Simulation summary

r2SCAN+rVV10 run on antiparallel bilayer of CdI2-type ZnBr2 on PtSe2 in AbC CbA stacking, bottom-up stacking notation, uppercase anions, strained into a commensurate 1×1 cell (remark: not checked against measurements) finished: energy difference relative to the AbC AcB stacking configuration = 59.07 meV per unit cell, interlayer spacing d (between the facing atomic planes) = 3.859 Å, electrostatic potential step Δφ across the slab (vacuum above minus below) = 83.4 mV